tetragonal UPu4O10 in #87 by r²SCAN -> dNN(U–O) 2.31 Å, dNN(Pu–O) 2.33 Å
monoclinic La3Ni4Al7 in #12 by r²SCAN -> ΔHf -0.51 eV per atom
monoclinic gadolinium iodide in #12 by r2SCAN+rVV10 -> dNN(Gd–I) 3.05 Å
Rb2ThSe3 in C2/m by r2SCAN+rVV10 -> average QTAIM atomic volume of Rb 28.9 Å^3, average QTAIM atomic volume of Th 22.7 Å^3, average QTAIM atomic volume of Se 41.6 Å^3
tetragonal ScFeCo2C in #123 by r²SCAN -> real part of the dielectric function at 633 nm 8.3, imaginary part of the dielectric function at 633 nm 20
cubic SrAu5 in #216 by r²SCAN -> ⟨q_Bader⟩(Sr) 1.46 e, ⟨q_Bader⟩(Au) -0.29 e
orthorhombic CaScNi2Si4 in #38 by r²SCAN -> stiffness matrix element C44 57.8 GPa, stiffness matrix element C55 84.5 GPa, stiffness matrix element C66 62.5 GPa
tetragonal BaMg2PtAu in #107 by r²SCAN (remark: metallic, and in good metals electrons carry most of the heat) -> Wiedemann–Franz estimate of κe at T = 300 K 54 W/m-K, bulk modulus divided by modulus of rigidity 2.63, speed of sound (longitudinal) 3.32 km/s, transverse speed of sound 1.67 km/s, Debye velocity 1.87 km/s, θ_Debye 193 K, lower limit of lattice thermal conductivity 0.45 W/m-K